First-principles data

compound & space group & case & functional & remark & result \\
\hline
Ca4Pd2N & I4/mmm & F substituting for N, 1 in 5 & GGA-PBEsol & - & density of states within about 0.4 eV of the Fermi energy 0.454 states/eV per atom \\
SrNi2Al9 & P6/mmm & neutral Al vacancy (2-fold site), 24-atom cell & rSCAN & - & density of states within about 0.4 eV of the Fermi energy 0.243 states/eV per atom \\
HoFe3C2 & P6/mmm & - & r²SCAN & - & density of states within about 0.4 eV of the Fermi energy 0.900 states/eV per atom; spin polarisation near the Fermi level -65.78 %; maximum site-projected spin moment 3.524 μ_B \\
Ta$_2$W$_2$SSe$_7$ & P3m1 & - & optB88-vdW & - & density of states within about 0.4 eV of the Fermi energy 0.371 states/eV per atom \\
Hf$_4$AuGaN$_2$ & P$\bar{6}$m2 & - & r2SCAN+rVV10 & - & density of states within about 0.4 eV of the Fermi energy 0.336 states/eV per atom \\
La$_2$SnPbO$_2$ & P4mm & - & HSE06 & doubtful & density of states within about 0.4 eV of the Fermi energy 0.197 states/eV per atom \\
Nb$_2$Ni & P4/nmm & - & LDA & - & density of states within about 0.4 eV of the Fermi energy 0.926 states/eV per atom \\
MgScNi & P31m & - & LDA & - & density of states within about 0.4 eV of the Fermi energy 0.853 states/eV per atom \\
shandite Co$_3$Sn$_2$Se$_2$ & R$\bar{3}$m & neutral Se vacancy, 28-atom cell & HSE06 & - & density of states within about 0.4 eV of the Fermi energy 0.153 states/eV per atom; spin polarisation near the Fermi level 29.91 %; net μ$_{spin}$ per cell 16 μ_B; maximum site-projected spin moment 1.962 μ_B \\
ScTiSi & P4/nmm & Ta substituting for Ti, 1 in 8 & AM05 & - & density of states within about 0.4 eV of the Fermi energy 0.881 states/eV per atom \\
TaW$_3$S$_4$Se$_4$ & Pmm2 & neutral Se vacancy (next to 3 W), 24-atom cell & r2SCAN+D3(BJ) & - & density of states within about 0.4 eV of the Fermi energy 0.317 states/eV per atom \\
Co$_2$Al$_5$ & P6$_3$/mmc & Ni substituting for Co (6-fold site), 1 in 8 & LDA & - & density of states within about 0.4 eV of the Fermi energy 0.279 states/eV per atom \\
Co$_2$NiCu$_3$Al$_6$ & Cm & - & AM05 & - & density of states within about 0.4 eV of the Fermi energy 0.368 states/eV per atom \\
Zr$_6$AgIn & Pm$\bar{3}$ & - & vdW-DF2 & - & density of states within about 0.4 eV of the Fermi energy 1.033 states/eV per atom \\
Fe$_{11}$Si$_5$ & Pm$\bar{3}$m & Sn substituting for Fe (next to 8 Fe), 4.55% Sn & optB88-vdW & - & density of states within about 0.4 eV of the Fermi energy 0.690 states/eV per atom; spin polarisation near the Fermi level 36.45 %; net μ$_{spin}$ per cell 20.24 μ_B; maximum site-projected spin moment 2.543 μ_B \\
TaW$_3$S$_2$Se$_6$ & P$\bar{6}$m2 & As substituting for Se (site 1 of 3), 1 in 18 & GFN1-xTB (tight binding) & - & density of states within about 0.4 eV of the Fermi energy 0.293 states/eV per atom \\
RuIr$_2$NiAl$_4$ & P4mm & - & LDA & - & density of states within about 0.4 eV of the Fermi energy 0.275 states/eV per atom \\
La$_2$Ag$_2$Sn$_3$ & P2$_1$/m & neutral Sn vacancy (6-fold site), 28-atom cell & GGA-PBEsol & - & density of states within about 0.4 eV of the Fermi energy 0.389 states/eV per atom \\
VW$_3$CN$_3$ & P3m1 & neutral W vacancy (site 1 of 3), 32-atom cell & r2SCAN+SOC & - & density of states within about 0.4 eV of the Fermi energy 0.368 states/eV per atom \\
Ti$_3$Se$_3$S$_2$Te & Cm & - & vdW-DF-cx & - & density of states within about 0.4 eV of the Fermi energy 0.384 states/eV per atom \\
AuAl & Pnma & Ag substituting for Au, 12.5% Ag & MS-PBEl & doubtful: the cells may differ in a second way, such as a distortion that only some of them made, so their differences needn't come from the stated change & density of states within about 0.4 eV of the Fermi energy 0.218 states/eV per atom \\
Sc$_2$Pd$_3$Sn$_2$ & R3m & neutral Sc vacancy (11-fold site), 28-atom cell & r²SCAN & - & density of states within about 0.4 eV of the Fermi energy 0.584 states/eV per atom \\
Ag$_2$La$_4$HgSn & Pmmm & Cd substituting for Ag (site 2 of 2), 25% Cd & MS0 & - & density of states within about 0.4 eV of the Fermi energy 0.929 states/eV per atom \\
Ag2Ta2Se5S & Cm & - & LDA & - & density of states within about 0.4 eV of the Fermi energy 0.109 states/eV per atom \\
SnHf$_2$MoS$_8$ & C2/m & - & SG4 & - & density of states within about 0.4 eV of the Fermi energy 0.392 states/eV per atom \\
CoNiW$_2$P$_4$ & P$\bar{3}$m1 & - & LDA & - & density of states within about 0.4 eV of the Fermi energy 0.331 states/eV per atom \\
La$_6$AgGa & C2/m & Cu substituting for Ag, 1 in 4 & r²SCAN & - & density of states within about 0.4 eV of the Fermi energy 1.131 states/eV per atom \\
Y$_2$Pt$_4$InGe$_3$ & C222 & - & r²SCAN & - & density of states within about 0.4 eV of the Fermi energy 0.506 states/eV per atom \\
Mg$_{12}$AuIn$_3$ & P4/mmm & neutral Ar interstitial, 32-atom cell & mBEEF & - & density of states within about 0.4 eV of the Fermi energy 0.381 states/eV per atom \\
rock-salt InAs & Fm-3m & Co substituting for In, 1 in 27 & GGA-PBEsol & doubtful & density of states within about 0.4 eV of the Fermi energy 0.489 states/eV per atom \\
La$_3$Pt$_7$Ag$_2$ & C2/m & neutral Pt vacancy (7-fold site), 36-atom cell & HSE06 & - & density of states within about 0.4 eV of the Fermi energy 0.409 states/eV per atom \\
MnCr$_2$WO$_8$ & Cmmm & neutral Cr vacancy, 24-atom cell & GGA-PBEsol & not the ground state & density of states within about 0.4 eV of the Fermi energy 0.432 states/eV per atom; spin polarisation near the Fermi level 31.05 %; net μ$_{spin}$ per cell 11.63 μ_B; maximum site-projected spin moment 2.658 μ_B \\